Calculated properties

PET-OMAD-S (machine-learned potential) gives MgPd2In (P4/mmm) a B$_0$ of 115 GPa.
r2SCAN predicts that the (001) surface plane of cubic PtBiSe (P2$_1$3) (12.9 Å film) has a work function of 4.52 eV.
optB88-vdW gives Re substituting for Ag in AgInTe2 (I-42d) (1 in 10) (remark: doubtful: it includes the strain energy of another functional's geometry) a substitution energy E$_{sub}$ of 3.39 eV.
LDA predicts that V$_{Mo}^{0}$ (next to 6 Al and 6 Pt) in monoclinic NbMo$_2$Pt$_4$Al$_4$ (Cm) (33-atom cell) (remark: doubtful: the average over energy may be far from the value at the Fermi level itself, and can even change the other way) has a DOS within ~0.4 eV of E$_F$ of 0.573 states/eV per atom.